CoNaCs2C6N6 (Fm-3m), biaxially strained by +3.6% in the (001) plane, cell otherwise fixed by DD-r2SCANH -> calculated smallest direct gap 9.960 eV
MgHg2Zn3Te6 (Pmm2) by DD-r2SCANH -> calculated smallest direct gap 1.499 eV
ordered Mg0.8Hg0.2Se (R-3m) by BLYP -> calculated smallest direct gap 0.992 eV
Pb2PdNiO8 (Imm2) by DFT-HSE06 (remark: doubtful) -> calculated smallest direct gap 1.008 eV
NaCsO8BrCl (R3m) by evGW0@r2SCAN -> calculated smallest direct gap 8.415 eV, median energy of the optical transitions 16.68 eV
Ca4TeSF4 (Cmmm), -1.2% axial strain in the [010] direction by vdW-DF-cx -> calculated smallest direct gap 2.738 eV
Bi2Sb4SeTe8 (Cm), +1.2% biaxial strain in the (001) plane by GW (G0W0@r2SCAN) -> calculated smallest direct gap 0.486 eV
CsAsCl6 (R-3m) by PBE0 -> calculated smallest direct gap 3.285 eV
ordered BCl0.5Br2.5 (Pm) by DFT (LDA) -> calculated smallest direct gap 3.899 eV
InBN2 (P3m1) by GW (G0W0@HSE06) -> calculated smallest direct gap 2.111 eV
SnCd3SeTe3 (Amm2), +1.5% shear strain between [100] and [010] by DFT-HSE06 -> calculated smallest direct gap 1.437 eV, energy relative to the unstrained cell 0.239 meV/atom, shear stress 0.165 GPa
C6H6In2I2Se4 (P-1), under an applied pressure of 1 GPa by HSE06+D3 -> calculated smallest direct gap 3.408 eV